DFT results

- gaseous Fe(OAc)3⁺, triplet, cation of: tris(acetato)iron: ωB97M-V//ωB97X-D3(BJ) electronic energy of the septet relative to the triplet 0.31 eV